Simulation summary

Compound  System  Functional  Remark  E − Ewz [meV per formula unit]
rock salt AlN with Y on 25% of the cation sites  stress-free, one quasi-random Al36Y12N48 cell  DFT (PBEsol)  the same calculation in r2SCAN+rVV10 missed its lab check  255.5
layered hexagonal (held flat) AlN with Yb on 25% of the cation sites  stress-free, one quasi-random Al36Yb12N48 cell  DFT (r2SCAN)  not checked against measurements  213.3